DFT results

DFT-LDA run on AgSn4Sb5 (I4/mmm), (001) surface, 15.0 Å film (remark: doubtful) finished: work function = 4.61 eV
r2SCAN meta-GGA run on Pt2CuZn (I4/mmm), (100) surface, 7.9 Å film finished: work function = 5.00 eV
GGA-PBEsol run on ZnEr, (110) thin film, ~7 Å thick, outermost Er replaced by Y finished: work function = 3.67 eV
r2SCAN meta-GGA run on SnRh₅ (C2/m, No. 12), (010) facet, 5.8 Å slab finished: work function = 4.92 eV